Computed values

According to HSE06, CaReF6 (space group R-3) has a theoretical Eg^dir of 4.25 eV. At the r2SCAN+rVV10 level, Na3La2ScTe6 (space group C2/m, No. 12) shows a theoretical Eg^dir of 1.88 eV and a theoretical SOC-corrected band gap of 1.26 eV. According to r2SCAN+rVV10, CuPS4 (space group C2/c, No. 15) has a theoretical Eg^dir of 1.10 eV. According to HSE06, Ba2CaMg3F12 (space group R-3m, No. 166) has a theoretical Eg^dir of 8.95 eV and a theoretical SOC-corrected band gap of 8.88 eV. At the HSE06 level, YSbO3 (space group R3m, No. 160) shows a theoretical Eg^dir of 4.90 eV, a theoretical SOC-corrected band gap of 4.75 eV and a theoretical lowest direct energy gap with spin–orbit effects of 4.89 eV. At the HSE06 level, Cs2KAlAs2 (space group Ibam, No. 72) shows a theoretical Eg^dir of 1.58 eV and a theoretical SOC-corrected band gap of 1.57 eV. At the HSE06 level, brannerite-type MgV2O6 (space group C2/m, No. 12) shows a theoretical Eg^dir of 4.44 eV and a theoretical SOC-corrected band gap of 4.17 eV. At the HSE06 level, O3-NiO2 shows a theoretical Eg^dir of 2.96 eV and a theoretical SOC-corrected band gap of 2.70 eV.